We ran DFT (PBEsol) on B$_{3}$As$_{2}$Sb [P3m1] and found that its length of lattice vector a is 3.491 Å, its cell parameter along the c axis is 8.564 Å, its crystallographic density D$_{x}$ is 5.585 g/cm^3, its mean nearest-neighbour distance is 2.091 Å, its shortest As nearest-neighbour distance is 2.049 Å and its maximum distance from As to its first-shell neighbors is 2.123 Å.

We ran DFT (PBEsol) on GaInO$_{3}$ [R$\bar{3}$] (+2.4% (0001) biaxial strain) and found that its length of lattice vector a is 5.368 Å, its cell parameter along the c axis is 13.83 Å, its crystallographic density D$_{x}$ is 6.714 g/cm^3, its mean nearest-neighbour distance is 2.014 Å, its shortest Ga nearest-neighbour distance is 1.984 Å and its maximum distance from Ga to its first-shell neighbors is 2.099 Å.

We ran r2SCAN meta-GGA on Nb$_{5}$TaP$_{6}$ [Cm] and found that its length of lattice vector a is 11.91 Å, its b is 3.334 Å, its cell parameter along the c axis is 10.01 Å, its crystallographic density D$_{x}$ is 7.233 g/cm^3, its mean nearest-neighbour distance is 2.536 Å and its conventional-cell β is 106.2 degrees.

We ran DFT-LDA on HgTe [F-43m] and found that its length of lattice vector a is 6.427 Å, its crystallographic density D$_{x}$ is 8.211 g/cm^3 and its mean nearest-neighbour distance is 2.783 Å. When it is measured, a = 6.44 Å (sphalerite) and the density is 8.1 g/cm³ (zincblende, 300 K).